## rock-salt PbSe in Fm-3m, Nb on Pb's site
r2SCAN+rVV10 results
Bader charge on Nb for defect charge state q = +3: 1.81 e
Bader charge on Nb for defect charge state q = +2: 1.68 e

## adjacent Nb-on-W and C-on-Se substitution pair in suspended monolayer 2H-WSe₂
HSE06 results
remark: such sites, shapes and spins missed their lab check
Bader charge of the Nb atom in charge state -1: 1.58 e
C–W bond length to the nearest neighbor (q = -1): 2.02 Å
Bader charge of the C atom in charge state -1: -1.11 e
net spin magnetic moment (q = -2): 1 μB
Nb–C bond length to the nearest neighbor (q = -2): 2.09 Å
Bader charge of the Nb atom in charge state -2: 1.58 e